one-shot HSE06 on r2SCAN+rVV10 orbitals and geometries predicts that the 6-cation-layer unsupported (001) slab of anatase TiO2 (space group I41/amd) ((2×2) cell, 6 H2O(ads)/57 Å² on each side) (remark: the same calculation in r2SCAN+rVV10 missed its lab check) has a surface energy (mean of both faces, relative to the crystal and free H2O at 0 K) of -0.27 J/m^2 and a reaction energy per H2O taken up by the bare film (negative if exothermic) of -0.804 eV.
r2SCAN+rVV10 gives a TiO2/SnO2 superlattice (rutile phase, (101) stacking) (1/1 cation-layer stacking, stress-free) (remark: not checked against measurements) a reaction energy for formation from 0.5 TiO2 (rutile) + 0.5 SnO2 (rutile) of 115.2 meV per formula unit.
ωB97M-V without VV10//ωB97X-D3(BJ) predicts that gaseous MoCpCl(CO)3 (name: tricarbonylchloro(cyclopentadienyl)molybdenum) has a total dipole moment of 5.19 D.
a collision-limit estimate on ωB97M(2)//PBE0-D3(BJ) gives the gas-phase reaction MnF → Mn + F (remark: not checked against measurements) an upper limit of log10 k∞ (k∞ in s⁻¹) at 200 °C of -34.9, an upper limit of log10 k∞ (k∞ in s⁻¹) at 300 °C of -26.2 and an upper limit of log10 k∞ (k∞ in s⁻¹) at 400 °C of -20.1.
PBEsol predicts that an anatase TiO2 supercell of 16 formula units containing 3 substitutional Ga (Ti site) and 1 interstitial Ga (most favorable arrangement found, P1 symmetry, no external stress, a ≤ b in the ideal anatase frame) (remark: not checked against measurements; the cell is polar, so this may be a frozen ferroelectric's response; includes local shifts around the defects) has an ionic polarization calculated from formal charges of 7.6 μC/cm².
r2SCAN+rVV10 gives a free-standing (010) film of 6 cation layers cut from polar orthorhombic (Pca21) ZrO2 (polar axis c, 2×1 cell, bare) (remark: not checked against measurements) a ⟨M–O⟩ bond length of 2-coordinated surface O atoms of 1.97 Å, a mean QTAIM charge of surface O with 2 nearest-neighbour cations of -1.22 e, a ⟨M–O⟩ bond length of 3-coordinated surface O atoms of 2.13 Å, a mean QTAIM charge of surface O with 3 nearest-neighbour cations of -1.35 e, a ⟨M–O⟩ bond length of 4-coordinated surface O atoms of 2.24 Å and a mean QTAIM charge of surface O with 4 nearest-neighbour cations of -1.38 e.
r2SCAN-D4//ωB97X-D3(BJ) predicts that gaseous WH2Cl (name: chlorodihydridotungsten) (remark: not checked against measurements) has a VIE of 8.57 eV, an adiabatic IE of 8.41 eV, a vertical electron affinity of 1.10 eV, an EA_adiab of 1.50 eV and a vertical detachment energy of the anion of 2.15 eV.
r2SCAN+rVV10 gives a surface Ge atom (bonded to H and 2 Ge, and to C of the adsorbate; 1.4 Å below the adsorbate-free surface's top heavy atom) beside reacted acetylacetone (enol) (inserted into a surface Ge-Si bond) on Si0.5Ge0.5(100) passivated with OH on the Si end and H on the Ge end of every dimer, switching sides from one dimer to the next in the row (coverage 0.82 × 10¹⁴ cm⁻²) (remark: one random arrangement of the alloy; other products may be lower) a d(Ge–H) of 1.54 Å, a minimum Ge–Ge bond length of 2.43 Å, an upper end of the Ge–Ge bond-length range of 2.45 Å and a Ge–C bond length to the adsorbate of 2.04 Å.
ωB97M-V//ωB97X-D3(BJ) gives the gas-phase electron-impact dissociative ionization AlOCl2 + e⁻ → Cl⁺ + AlOCl + 2e⁻ (remark: not checked against measurements) a thermochemical threshold Eth(0 K) of 16.30 eV.
HSE06 on r2SCAN geometries gives InAs (F-43m) with Zn on 3.7% of the In sites (6.6×10²⁰ cm⁻³) (periodic array of neutral dopants, at the undoped r2SCAN+rVV10 lattice, no spin-orbit coupling) (remark: not checked against measurements) a Fermi level position below the valence band maximum of 0.213 eV and a conduction band minimum relative to the Fermi level of 0.596 eV.
LC-ωPBE-D3(BJ)/SMD//B3LYP-D4 with no outer waters and a literature proton hydration energy gives the dissociation of [Mn(OH)(H2O)5]⁺ into [Mn(OH)2(H2O)3], H2O and H⁺ in water (remark: the same calculation in ωB97M-V/SMD missed its lab check; the method's mean absolute error on like measurements is 4.1 log units) a dissociation constant (pKa, 25 °C) of 12.3.
PBE0-D3(BJ)//ωB97X-D3(BJ) predicts that the gas-phase reaction Si(CH3)3(NHSi(CH3)3) + SiF(OSiH3)3 → SiF(CH3)3 + Si(CH3)3(NHSi(OSiH3)3) (second reactant: a molecular model of a fluoride; surface modeled: silica) (remark: not checked against measurements) has a 298 K reaction enthalpy of -22.2 kJ/mol.
LDA gives Sn-doped rutile TiO2 (1 Sn replacing Ti in 8 formula units) (coherent (101) epitaxy on MoO2, film symmetry P1, undistorted rutile basis, one domain at 0 K with the strain frozen) (remark: the same calculation in r2SCAN+rVV10 missed its lab check; for one orientation of the dopants; the cell is polar, so this may be a frozen ferroelectric's response; undoped rutile TiO2 comes out much too soft) an effective out-of-plane k value over ±1 MV/cm of 132, a polarisation response to a 1 MV/cm field normal to the film, in the less polarisable sense of 10.44 μC/cm² and a stored energy density at an out-of-plane field of 1 MV/cm in the stiffer direction of 5.15 J/cm³.
HSE06 on r2SCAN+rVV10 geometries predicts that two-layer SnSe2 with antiparallel alignment and atomic planes ordered AbC AcB from bottom to top (stacking order: bottom → top, anions: uppercase) (remark: not checked against measurements) has a theoretical energy band gap of 1.32 eV.
transition-state theory on HSE06-D3(BJ)//r2SCAN+rVV10 predicts that the etch step (*O)2SiF2 + CF4(g) → (*O)SiF3 + *OCF3 (CF4 breaking the Si-O back bond; once the site has reacted with 1 HF) on amorphous SiO2 surface bearing 4.1 OH per square nanometer (attack on the 1.61 Å bond of the Si with pre-reaction bonds to F (1.57, 1.58 Å) and O (1.60, 1.61 Å), in a cell of 1.45 nm²) (remark: r2SCAN+rVV10 missed its lab check on barriers; one patch of a glass that a learned potential made; one site of one small amorphous model; the surface is metastable, as it has a lower form) has a log10 reaction rate (s⁻¹ per free site, from gas, 1 Torr, 25 °C) of -49.5, a log10 reaction rate (s⁻¹ per free site, from gas, 1 Torr, 250 °C) of -27.5, a log10 reaction rate (s⁻¹ per free site, from gas, 1 Torr, 600 °C) of -15.7, a decadic logarithm of the barrier-crossing rate constant in s⁻¹ from the adsorbed state at 25 °C of -41.8 and a decadic logarithm of the barrier-crossing rate constant in s⁻¹ from the adsorbed state at 250 °C of -18.8.
r2SCAN gives tantalum on a molybdenum site at a coherent twin boundary (CTB) on (112) in Mo (No. 229) a QTAIM charge of Ta in the site adjacent to the fault plane of 0.61 e, a dNN(Ta), site closest to fault plane of 2.757 Å, a QTAIM charge of Ta at a site remote from the fault of 0.61 e, a shortest bond length of Ta in the bulk-like region away from the fault of 2.751 Å and a relaxation volume far from the fault of 2.0 Å^3.